{"compound": "adlayer of MoCp on Mo(111)", "system": "1.2 nm² cell", "method": "RPBE//rev-vdW-DF2", "remark": "not checked against measurements; a forced packing, past saturation", "ΔEf per adsorbate at 4.2 nm^-2 vs. Mo(s), CH4(g), H2(g), mean [eV]": 6.22, "ΔEf per adsorbate at 5.8 nm^-2 vs. Mo(s), CH4(g), H2(g), mean [eV]": 7.23}
{"compound": "surface-bound NH on the (111) facet of rhodium", "system": "1.01 nm² cell", "method": "RPBE//rev-vdW-DF2", "adlayer formation energy per adsorbate at 15.9/nm², with gaseous NH3 and H2 as reference states [eV]": 1.55}
{"compound": "atomic C overlayer on Si-terminated TiSi2(111), Strukturbericht type C54", "system": "1.36 nm² cell", "method": "r2SCAN+rVV10//rev-vdW-DF2", "remark": "not checked against measurements; the surface itself rearranges", "adlayer formation energy per adsorbate at 5.1/nm², with gaseous CH4 and H2 as reference states [eV]": 1.84, "adlayer formation energy per adsorbate at 6.6/nm², with gaseous CH4 and H2 as reference states [eV]": 1.95, "adlayer formation energy per adsorbate at 10.3/nm², with gaseous CH4 and H2 as reference states [eV]": 2.15, "adlayer formation energy per adsorbate at 11.7/nm², with gaseous CH4 and H2 as reference states [eV]": 2.25}
{"compound": "OH adsorbed on Ni/Si-terminated NiSi(111)", "system": "1.16 nm² cell", "method": "optB88-vdW//rev-vdW-DF2", "remark": "not checked against measurements", "adlayer formation energy per adsorbate at 0.9/nm², with gaseous H2O and H2 as reference states [eV]": -1.45, "adlayer formation energy per adsorbate at 3.5/nm², with gaseous H2O and H2 as reference states [eV]": -1.41, "adlayer formation energy per adsorbate at 5.2/nm², with gaseous H2O and H2 as reference states [eV]": -1.34, "adlayer formation energy per adsorbate at 6.9/nm², with gaseous H2O and H2 as reference states [eV]": -1.28, "adlayer formation energy per adsorbate at 8.6/nm², with gaseous H2O and H2 as reference states [eV]": -1.20, "adlayer formation energy per adsorbate at 10.4/nm², with gaseous H2O and H2 as reference states [eV]": -1.11}
{"compound": "an adlayer of dmpd on Ru(0001)", "system": "1.59 nm² cell, dmpd: 2,4-dimethylpentadienyl", "method": "optB88-vdW//rev-vdW-DF2", "remark": "not checked against measurements", "adlayer formation energy per adsorbate at 0.6/nm², with gaseous CH4 and H2 as reference states [eV]": 4.15, "adlayer formation energy per adsorbate at 1.3/nm², with gaseous CH4 and H2 as reference states [eV]": 4.33, "adlayer formation energy per adsorbate at 1.9/nm², with gaseous CH4 and H2 as reference states [eV]": 4.40, "adlayer formation energy per adsorbate at 2.5/nm², with gaseous CH4 and H2 as reference states [eV]": 4.79, "adlayer formation energy per adsorbate at 3.8/nm², with gaseous CH4 and H2 as reference states [eV]": 5.68}
{"compound": "surface-bound CH3C on the (211) facet of iridium", "system": "1.09 nm² cell", "method": "r2SCAN+rVV10//rev-vdW-DF2", "adlayer formation energy per adsorbate at 8.2/nm², with gaseous CH4 and H2 as reference states [eV]": 1.12, "adlayer formation energy per adsorbate at 9.1/nm², with gaseous CH4 and H2 as reference states [eV]": 1.27, "adlayer formation energy per adsorbate at 11.0/nm², with gaseous CH4 and H2 as reference states [eV]": 1.59}